Formula & Symmetry & Case & Functional & Result & experiment \\
\hline
cassiterite (SnO$_{2}$) & - & (100) surface plane, 4.8 Å slab & PBE & E$_{vac}$ − E$_{VBM}$ 8.03 eV & SnO2 (P42/mnm): ionisation energy = 8.6 eV \\
tetragonal AgCuIn$_{2}$S$_{4}$(100) surface & No. 82 & 11.2 Å slab & PBEsol & average nearest-neighbor distance ⟨d$_{NN}$⟩ 2.320 Å; height difference between the highest and lowest nuclei in the film 11.51 Å; shortest interatomic distance 2.099 Å & - \\
SnGe & P-3m1 & P substituting for Ge, 1 in 18 & MACE-MPA-0 (machine-learned potential) & substitution energy 0.30 eV & - \\
monoclinic BiNbO$_{4}$ & No. 13 & - & PBE & total (electronic + ionic) dielectric constant 62.9 & BiNbO4 (phase not stated): static permittivity = 43 (ceramic, at 4.3 GHz) \\